{"compound": "amorphous Rh₃₅Ti₆₅ (a-Rh₃₅Ti₆₅)", "system": "melt-quenched, atoms at rest", "method": "r2SCAN + Kubo-Greenwood on PBEsol geometries", "remark": "this method missed its lab check on glasses; a learned potential made the glass", "residual dc resistivity [μΩ-cm]": 165}
{"compound": "ScAl₃", "space_group": "Pm3̄m, No. 221", "system": "random substitution of aluminum by antimony, 12.0 per 100 lattice sites, or 16% of the Al sites, atoms at rest, averaged over directions", "method": "r2SCAN + Kubo-Greenwood on PBEsol geometries", "ρ_res [μΩ-cm]": 38.4, "concentration-normalised residual resistivity of the defects [μΩ cm per % of sites]": 3.2}
{"compound": "Ir", "space_group": "Fm3̄m, No. 225", "system": "random substitution of iridium by rhodium, 25.0 per 100 lattice sites, atoms at rest, averaged over directions", "method": "r2SCAN + Kubo-Greenwood on PBEsol geometries", "remark": "spin-orbit coupling, which is left out, would probably raise it", "ρ_res [μΩ-cm]": 3.3, "concentration-normalised residual resistivity of the defects [μΩ cm per % of sites]": 0.13}
{"compound": "Ru", "space_group": "P63/mmc", "system": "randomly placed Pt atoms on Ru sites, 3.1 per 100 lattice sites, atoms at rest, averaged over directions", "method": "r2SCAN + Kubo-Greenwood on PBEsol geometries", "ρ_res [μΩ-cm]": 3.3, "concentration-normalised residual resistivity of the defects [μΩ cm per % of sites]": 1.1}